r²SCAN run on NaAgCdSnS₄ (space group I4̄) finished: static εr = 8.2
Buckingham (force field) run on anatase TiO2 (space group I41/amd), +1.6% uniaxial strain along [001] finished: E_strained − E_unstrained = 1.474 meV/atom, uniaxial stress σ (positive in tension) = 2.587 GPa